Within HSE06 ΔSCF on r2SCAN+rVV10 geometries, a surface Hf atom (bonded to 6 O, and to O of the adsorbate; 1.8 Å below the adsorbate-free surface's top heavy atom; one of 2 alike) beside reacted 2,2,6,6-tetramethyl-3,5-heptanedione (enol) (split into C11H19O2 (on Hf) and H (on O)) on hydroxylated monoclinic HfO2(-111) surface (2.3 terminal OH/nm², 2.3 bridging OH/nm²) (at a coverage of 0.57/nm²) (remark: its lab check passed, but had no case like this; other products may be lower; less sure for a transition metal in a compound) is found to have a core-level Hf 4f7/2 binding-energy shift (relative to the substrate's own line) of 0.14 eV.